Relaxed structures from a DFT study of Ru(EtCp)2 adsorbed on bare Cu2O(111)

They can include metastable forms and reference structures, such as a clean host or a free molecule. Learned potentials proposed many of the starting structures, and made any amorphous part.

A slab (C14Cu64H18O32Ru), relaxed in r2SCAN+rVV10 with the first 48 atoms held:
129
Lattice="11.9648 0 0 -5.9824 10.3618 0 0 0 33" pbc="T T F"
O 3.5 1.739 5
O 9.482 1.739 5
O 0.509 6.92 5
O 6.491 6.92 5
Cu -1.04 2.603 5.627
Cu 4.942 2.603 5.627
Cu -4.031 7.784 5.627
Cu 1.951 7.784 5.627
Cu 3.378 0.077 5.687
Cu 9.361 0.077 5.687
Cu 2.124 2.662 5.716
Cu 8.107 2.662 5.716
Cu 0.387 5.258 5.687
Cu 6.369 5.258 5.687
Cu -0.867 7.843 5.716
Cu 5.116 7.843 5.716
O 0.505 3.472 6.111
O 6.487 3.472 6.111
O -2.486 8.653 6.111
O 3.496 8.653 6.111
Cu -2.011 4.684 6.224
Cu 3.971 4.684 6.224
Cu -5.002 9.865 6.224
Cu 0.98 9.865 6.224
O -0.15 0.395 7.472
O 5.833 0.395 7.472
O -3.141 5.576 7.472
O 2.841 5.576 7.472
Cu 0.05 3.676 7.914
Cu 6.032 3.676 7.914
Cu -2.941 8.857 7.914
Cu 3.041 8.857 7.914
Cu 1.334 1.229 8.211
Cu 4.325 1.218 8.158
Cu 7.316 1.229 8.211
Cu 10.307 1.218 8.158
Cu -1.658 6.41 8.211
Cu 1.334 6.399 8.158
Cu 4.325 6.41 8.211
Cu 7.316 6.399 8.158
Cu 2.772 3.872 8.253
Cu 8.754 3.872 8.253
Cu -0.219 9.053 8.253
Cu 5.763 9.053 8.253
O 2.842 2.11 8.836
O 8.824 2.11 8.836
O -0.149 7.291 8.836
O 5.833 7.291 8.836
O 5.66 3.632 9.736
O -0.215 3.931 9.741
O 2.787 9.124 9.734
O -3.187 8.924 9.755
Cu -1.809 4.683 10.32
Cu 4.252 4.694 10.311
Cu -4.661 9.918 10.283
Cu -0.16 2.217 10.434
Cu 7.149 4.486 10.439
Cu 1.296 4.804 10.371
Cu -3.277 7.182 10.388
Cu 2.82 7.403 10.421
Cu 4.296 10.012 10.356
Cu 5.717 1.938 10.509
Cu -1.699 9.744 10.509
Cu 1.283 9.877 10.523
Cu 2.745 1.86 10.658
Cu 8.879 2.15 10.669
Cu 5.776 6.997 10.652
Cu -0.035 7.315 10.668
O -0.147 0.47 10.999
O 8.6 5.449 11.04
O 2.811 5.658 11.013
O 5.735 0.242 11.288
Cu 6.064 9.607 12.424
O 2.591 1.53 12.482
O 8.986 2.239 12.509
Cu 2.99 4.518 12.509
O 5.712 6.65 12.478
O 0.094 7.336 12.514
Cu -2.305 5.541 12.606
Cu 9.119 0.409 12.741
Cu 7.24 2.798 12.743
Cu 4.419 7.904 12.831
Cu 1.659 8.283 12.756
Cu -3.408 10.068 12.817
Cu 4.136 2.435 12.932
Cu 1.314 2.788 12.905
Cu -1.447 3.191 12.896
Cu 5.519 4.87 12.896
Cu 7.249 7.564 12.929
Cu -1.633 7.894 12.869
Cu 0.083 5.548 12.968
Cu 5.618 0.083 13.148
O 3.176 9.075 13.359
O 5.65 3.191 13.539
O -3.245 8.403 13.523
O 0.067 3.871 13.619
H 6.575 1.475 14.956
C 6.299 0.438 15.103
H 4.005 0.484 15.081
H 0.793 6.569 15.203
C -1.063 10.271 15.16
C 1.19 9.728 15.511
H 2.266 9.781 15.53
C -0.972 8.902 15.607
H 3.028 7.543 15.702
H -1.815 8.24 15.73
C 0.406 8.561 15.782
H 4.941 2.939 16.113
C 0.927 7.196 16.099
C 2.392 7.17 16.509
H 2.708 6.152 16.741
H 5.106 4.559 16.778
H 0.298 6.741 16.87
C 4.928 3.515 17.04
Ru -0.153 10.208 17.137
H 2.563 7.795 17.389
H 3.926 3.45 17.471
H 6.983 3.139 17.574
C 5.989 3.019 18.016
H 3.614 1.254 18.414
C 5.83 1.594 18.447
C 4.602 0.874 18.62
C 6.891 0.709 18.822
H 7.943 0.953 18.802
H 5.979 3.651 18.914
C -1.076 9.922 19.088
C 0.344 9.817 19.211
H -1.792 9.145 19.306
H 0.889 8.948 19.546

A slab (C14Cu64H18O32Ru), relaxed in r2SCAN+rVV10 with the first 48 atoms held:
129
Lattice="11.9648 0 0 -5.9824 10.3618 0 0 0 33" pbc="T T F"
O 3.5 1.739 5
O 9.482 1.739 5
O 0.509 6.92 5
O 6.491 6.92 5
Cu -1.04 2.603 5.627
Cu 4.942 2.603 5.627
Cu -4.031 7.784 5.627
Cu 1.951 7.784 5.627
Cu 3.378 0.077 5.687
Cu 9.361 0.077 5.687
Cu 2.124 2.662 5.716
Cu 8.107 2.662 5.716
Cu 0.387 5.258 5.687
Cu 6.369 5.258 5.687
Cu -0.867 7.843 5.716
Cu 5.116 7.843 5.716
O 0.505 3.472 6.111
O 6.487 3.472 6.111
O -2.486 8.653 6.111
O 3.496 8.653 6.111
Cu -2.011 4.684 6.224
Cu 3.971 4.684 6.224
Cu -5.002 9.865 6.224
Cu 0.98 9.865 6.224
O -0.15 0.395 7.472
O 5.833 0.395 7.472
O -3.141 5.576 7.472
O 2.841 5.576 7.472
Cu 0.05 3.676 7.914
Cu 6.032 3.676 7.914
Cu -2.941 8.857 7.914
Cu 3.041 8.857 7.914
Cu 1.334 1.229 8.211
Cu 4.325 1.218 8.158
Cu 7.316 1.229 8.211
Cu 10.307 1.218 8.158
Cu -1.658 6.41 8.211
Cu 1.334 6.399 8.158
Cu 4.325 6.41 8.211
Cu 7.316 6.399 8.158
Cu 2.772 3.872 8.253
Cu 8.754 3.872 8.253
Cu -0.219 9.053 8.253
Cu 5.763 9.053 8.253
O 2.842 2.11 8.836
O 8.824 2.11 8.836
O -0.149 7.291 8.836
O 5.833 7.291 8.836
O 5.667 3.641 9.735
O -0.23 3.911 9.742
O 2.776 9.111 9.732
O -3.181 8.928 9.756
Cu -1.816 4.673 10.33
Cu 4.257 4.698 10.307
Cu -4.665 9.912 10.281
Cu -0.181 2.196 10.434
Cu 7.152 4.499 10.433
Cu 1.286 4.781 10.365
Cu -3.265 7.185 10.395
Cu 2.814 7.383 10.407
Cu 4.284 9.995 10.358
Cu 5.723 1.949 10.505
Cu -1.695 9.746 10.522
Cu 1.276 9.876 10.522
Cu 2.743 1.861 10.658
Cu 8.838 2.114 10.671
Cu 5.788 7 10.655
Cu -0.041 7.271 10.665
O -0.162 0.45 11.003
O 8.6 5.452 11.05
O 2.801 5.639 11.005
O 5.736 0.261 11.291
Cu 6.055 9.578 12.418
O 2.579 1.511 12.477
O 8.905 2.156 12.513
Cu 2.968 4.458 12.47
O 5.738 6.643 12.48
O 0.084 7.238 12.508
Cu -2.346 5.448 12.646
Cu 1.671 8.193 12.684
Cu 9.019 0.33 12.775
Cu 7.164 2.681 12.835
Cu -1.653 7.825 12.794
Cu 4.424 7.872 12.848
Cu -3.433 10.052 12.798
Cu 1.276 2.74 12.904
Cu -1.518 3.097 12.901
Cu 5.518 4.86 12.886
Cu 7.275 7.556 12.94
Cu 4.113 2.408 12.964
Cu 0.055 5.449 12.952
Cu 5.911 0.074 13.15
O 3.142 8.995 13.388
O -3.21 8.402 13.516
O 5.597 3.2 13.584
O -0.005 3.781 13.625
H 0.266 8.556 14.696
H -1.936 10.194 14.906
C 0.269 9.592 15.015
C 5.064 0.099 15.164
H 9.076 2.516 15.317
H 7.714 3.64 15.391
H -1.788 5.622 15.523
H -1.851 7.39 15.493
H 2.367 9.867 15.75
C 1.356 10.244 15.708
C 5.478 1.242 15.931
C 8.428 3.075 15.998
C -1.883 6.515 16.148
C 6.867 1.121 16.242
H 4.853 2.087 16.177
H 9.049 3.784 16.547
H -2.873 6.494 16.61
H 0.198 6.4 16.705
C 7.703 2.131 16.959
Ru -0.226 9.8 17.118
C -0.771 6.561 17.188
H 8.437 1.609 17.579
H 7.066 2.706 17.636
H -2.803 8.643 17.834
H -0.896 5.73 17.893
C -0.714 7.843 17.961
C -1.796 8.75 18.208
H 1.423 7.929 18.616
C 0.441 8.378 18.616
C -1.312 9.832 19.002
H 4.091 0.312 19.348
C 0.077 9.605 19.254
H 0.73 10.241 19.831
